Calculated properties

Task: estimate the transition-state theory on r2SCAN+rVV10 result for the reaction O-H* + Ta(NMe2)5 → O-Ta(NMe2)4* + HNMe2 (Ta(NMe2)5 = pentakis(dimethylamido)tantalum) at a full inhibitor layer of acetic acid (bound by AcOH + OH* → C2H3O2* + H2O; 0.7 per nm²) on methylated amorphous SiO2 as a model for SiOCH, with 2.8 Si–CH3 nm⁻² and 1.4 OH nm⁻² (1.45 nm² supercell, gas pressure 10 Pa) (remark: not checked against measurements; one patch of a glass that a learned potential made; the slab may have a lower form; with estimated vibrations).
Answer: Arrhenius activation energy of the surface reaction starting from the adsorbed state at 250 °C 0.87 eV, log10 A (s⁻¹), reaction from the adsorbed state, 250 °C 13.9, log10 of the forward rate constant from the adsorbed state (s⁻¹) at 250 °C 5.5, log k_b (base 10, backward reaction, s⁻¹) at 250 °C 3.1 and log10 of the reactive sticking coefficient at 250 °C -9.1